Computed values

Formula; Space group; System; Theory; Result
tetragonal RhRuTiZn; P4mm; (110) facet, 8.6 Å thick; r²SCAN+SOC; WF 4.62 eV
cubic Cu6InO8; Fm-3m; C_O, doped with 3.12% carbon; DFT (PBEsol); D(E) averaged from about 0.4 eV below to about 0.4 eV above EF 0.427 states/eV per atom
triclinic MoSe8Ta2W; P1; V_Ta^{0} (site 1 of 2), simulation box of 24 atoms; rVV10; D(E) averaged from about 0.4 eV below to about 0.4 eV above EF 0.467 states/eV per atom
MnNi5; -; (10-10)-oriented film, approximately 7 Å in thickness, {11-20}-oriented in the parent hexagonal frame, cobalt in place of the outermost nickel; DFT (r2SCAN); net magnetic moment μ 1.58 Bohr magnetons per atom